DFT results

## monoclinic VTe2 (C2/m)
r2SCAN+D3(BJ) results
net spin moment: 0.5 μB/atom

## hexagonal Gd2O3 (P-3m1), (11-20) surface, 3.7 Å film
r2SCAN results
net spin moment: 2.8 μB/atom

## RuBa3O5 (Immm)
PBEsol results
net spin moment: 0.1 μB/atom

## TaCo2Al (Fm-3m), (110) surface, 6.2 Å film
HSE06 results
net spin moment: 0.5 μB/atom

## NiCo2Fe (R3m), (11-20) surface plane, film thickness 3.7 Å
BLYP results
net spin moment: 1.8 μB/atom

## Ni2CeSi2 (I4/mmm), (1 0 0) surface plane, film thickness 8.0 Å
PBEsol results
net spin moment: 0.1 μB/atom

## chromium dinitride (CrN2) (P-6m2), (11-20) surface plane, film thickness 9.4 Å
PBEsol+U results
remark: doubtful
net spin moment: 0.3 μB/atom

## UVC2 (Pnma), (100) surface, 5.5 Å film
PBEsol results
net spin moment: 0.3 μB/atom